Calculated properties

r2SCAN+rVV10 run on Tl2GeBr4 (C2/m, No. 12) finished: V_zz at the Tl nucleus = -4.06 ×10²¹ V/m², thallium electric field gradient (EFG) asymmetry parameter = 0.93, V_zz at the Ge nucleus = -1.99 ×10²¹ V/m², germanium electric field gradient (EFG) asymmetry parameter = 0.59, magnitude of e²qQ/h at the Ge site = 9.44 MHz, highest pure quadrupole resonance frequency of germanium = 1.53 MHz
r²SCAN run on GaTiSbO6 (P42nm) finished: V_zz at the Ga nucleus = -1.56 ×10²¹ V/m², gallium electric field gradient (EFG) asymmetry parameter = 0.93, magnitude of e²qQ/h at the Ga site = 6.44 MHz, highest pure quadrupole resonance frequency of gallium = 3.65 MHz, V_zz at the Ti nucleus = 2.40 ×10²¹ V/m², titanium electric field gradient (EFG) asymmetry parameter = 0.67
r2SCAN+rVV10 run on RaAgTeF (P4/nmm) finished: V_zz at the F nucleus = -0.33 ×10²¹ V/m², fluorine electric field gradient (EFG) asymmetry parameter = 0.00
r²SCAN run on Ba2SrAl2Ge2 (Immm, No. 71) finished: V_zz at the Ge nucleus = -1.83 ×10²¹ V/m², germanium electric field gradient (EFG) asymmetry parameter = 0.21, magnitude of e²qQ/h at the Ge site = 8.67 MHz, highest pure quadrupole resonance frequency of germanium = 1.44 MHz
r²SCAN run on Mg4Ir3Zn (I4/mmm, No. 139) finished: V_zz at the Mg nucleus = -0.68 ×10²¹ V/m², magnesium electric field gradient (EFG) asymmetry parameter = 0.11, magnitude of e²qQ/h at the Mg site = 3.28 MHz, highest pure quadrupole resonance frequency of magnesium = 0.980 MHz, V_zz at the Zn nucleus = -2.96 ×10²¹ V/m², zinc electric field gradient (EFG) asymmetry parameter = 0.00
r²SCAN run on PdCu6Au12 (R-3, No. 148) finished: V_zz at the Cu nucleus = 0.52 ×10²¹ V/m², copper electric field gradient (EFG) asymmetry parameter = 0.94, magnitude of e²qQ/h at the Cu site = 2.77 MHz, highest pure quadrupole resonance frequency of copper = 1.57 MHz
r2SCAN+rVV10 run on CaIn2Te4 (I4/m, No. 87) finished: V_zz at the Ca nucleus = 6.70 ×10²¹ V/m², calcium electric field gradient (EFG) asymmetry parameter = 0.00, magnitude of e²qQ/h at the Ca site = 6.61 MHz, highest pure quadrupole resonance frequency of calcium = 1.42 MHz, V_zz at the In nucleus = -2.11 ×10²¹ V/m², indium electric field gradient (EFG) asymmetry parameter = 0.00
r²SCAN run on Yb2MgReO6 (P21/c, No. 14) finished: V_zz at the Mg nucleus = -0.25 ×10²¹ V/m², magnesium electric field gradient (EFG) asymmetry parameter = 0.78, magnitude of e²qQ/h at the Mg site = 1.22 MHz, highest pure quadrupole resonance frequency of magnesium = 0.335 MHz, V_zz at the Re nucleus = 5.78 ×10²¹ V/m², rhenium electric field gradient (EFG) asymmetry parameter = 0.35